Calculated properties

According to rev-vdW-DF2, the splitting of adsorbed H2 into 2 adsorbed hydrogen atoms on the molybdenum (321) surface carrying 3.0 (CH3)3CN species per square nanometer (1.67 nm² cell) (remark: the layer has a lower arrangement that the search missed; the layer rearranges into a higher form than its reference, and a lower one may exist; the search may have missed a lower arrangement of the layer) has a breaking H–H bond length in the transition state of 1.05 angstrom, a magnitude of the TS imaginary frequency with the slab atoms held fixed of 620 1/cm and a net QTAIM charge on the adsorbate in the transition state of -0.35 e.